{"formula": "NiB", "sg": "Cmcm", "case": "neutral vacant B site, 24-site supercell, μ_B at the B-rich limit", "xc": "GGA-PBEsol", "formation energy [eV]": 0.25}
{"formula": "H4FeO2Cl2", "sg": "C2/m", "case": "neutral vacant Cl site, 36-atom host supercell", "xc": "PBEsol+U", "net spin moment of the cell [μB]": 15, "largest spin moment on one atom [μB]": 3.780}
{"formula": "Ge2BiSb3Te8", "sg": "Pm", "case": "neutral Ge self-interstitial, 28-atom simulation cell, with respect to the elemental phases", "xc": "MS2", "remark": "doubtful: it includes the strain energy of another functional's geometry", "formation energy [eV]": 1.03}
{"formula": "ZrGe2Si3O12", "sg": "P1", "xc": "MACE-MPA-0+D3(BJ) (machine-learned potential)", "bulk modulus [GPa]": 36}
{"formula": "perovskite CsCdF3", "xc": "revPBE+D3", "computed band gap [eV]": 3.40}
{"formula": "Sr3TiMoO8", "sg": "R3m", "xc": "GGA-PBE", "remark": "doubtful", "electron effective mass [electron masses]": 4.54}
{"formula": "PdNiGe2", "sg": "P21/m", "case": "(0 1 0) surface, t_film = 3.6 Å", "xc": "GGA-PBE", "surface energy [J/m²]": 0.97}
{"formula": "HgZnTeSe", "sg": "P3m1", "xc": "PET-OMAD-S+D3(BJ) (machine-learned potential)", "shear modulus (Hill average) [GPa]": 11.52, "Young's modulus (Hill average) [GPa]": 32.14, "elastic constant C11 [GPa]": 59.69, "elastic constant C12 [GPa]": 44.92, "elastic constant C13 [GPa]": 41.24, "elastic constant C33 [GPa]": 95.24}
{"formula": "WZ GaAs", "case": "(11-20) surface, t_film = 10.0 Å", "xc": "HSE", "electron affinity [eV]": 3.62, "expt.": "GaAs (F-43m): electron affinity = 4.07 eV (300 K)"}
{"formula": "Si2GeSn", "sg": "P3m1", "case": "Ga atom occupying a Si lattice site (next to 3 Si and 1 Sn), 12.5% Ga doping", "xc": "GGA-PBEsol", "density of states within about 0.4 eV of the Fermi level [states/eV per atom]": 0.141}
{"formula": "ZrSnS4", "sg": "P2/m", "case": "sheet, 2 layers", "xc": "r²SCAN+D3(BJ)", "electron affinity [eV]": 6.33}
{"formula": "SiS2-type BeBr2", "case": "neutral vacant Be site, 30-site supercell, μ_Br at the Br-rich limit", "xc": "PET-OMat-S+D3(BJ) (machine-learned potential)", "formation energy [eV]": 0.55}
{"formula": "LaRu2P2", "sg": "I4/mmm", "xc": "r²SCAN", "density of states within about 0.4 eV of the Fermi level [states/eV per atom]": 0.471}
{"formula": "Si3GeO8", "sg": "C2", "xc": "MACE-MPA-0 (machine-learned potential)", "volume [Å³ per atom]": 15.7}
{"formula": "Os", "sg": "P63/mmc", "case": "neutral interstitial O, 36-atom simulation cell, with respect to the elemental phases", "xc": "MACE-MPA-0 (machine-learned potential)", "formation energy [eV]": 3.24}
{"formula": "WMoS3Se", "sg": "P3m1", "case": "neutral vacant S site (site 3 of 6), 36-atom simulation cell, with respect to the elemental phases", "xc": "DFT-LDA", "remark": "doubtful: it includes the strain energy of another functional's geometry", "formation energy [eV]": 3.80}
{"formula": "Fe6Ni2As3P", "sg": "Pm", "xc": "MACE-MPA-0 (machine-learned potential)", "bulk modulus [GPa]": 134}
{"formula": "Ti2CO", "sg": "R-3m", "case": "P atom occupying a C lattice site, 1-in-7 replacement", "xc": "GGA-PBEsol", "density of states within about 0.4 eV of the Fermi level [states/eV per atom]": 0.429}
{"formula": "Bi3SbSe3Te3", "sg": "Cm", "xc": "PET-OMAD-S (machine-learned potential)", "remark": "without LO-TO splitting", "highest zone-center phonon [cm⁻¹]": 167}
{"formula": "ilmenite-type MgSnO3", "sg": "R-3", "case": "(0001) surface, 9.4 Å film", "xc": "HSE06@PBE", "computed band gap [eV]": 4.69, "expt.": "MgSnO3 (phase not stated): optical gap = 3.38 eV (film, direct allowed, spray-deposited from 1:1 Mg:Sn solution, annealed at 500 C, Tauc plot)"}
{"formula": "Sc2InAlN4", "sg": "C2/m", "case": "Pb atom occupying a Sc lattice site, 1-in-8 replacement", "xc": "MACE-MPA-0 (machine-learned potential)", "substitution energy [eV]": 7.00}
{"formula": "rhombohedral LiNbO3", "sg": "R3c", "case": "(11-20) surface, t_film = 5.1 Å", "xc": "HSE06@PBE", "computed band gap [eV]": 5.51, "expt.": "bulk LiNbO3 (R3c): band gap = 4.0 eV (approximate value)"}
{"formula": "Ga4TeSe2S", "sg": "P2/m", "case": "isolated sheet, layer count 2", "xc": "PBE+D3(BJ)", "cleavage energy [J/m²]": 0.33}
{"formula": "thortveitite-type Mg2As2O7", "case": "(1 1 0) surface, t_film = 15.3 Å", "xc": "PBE+D3(BJ)", "electron affinity [eV]": 4.49}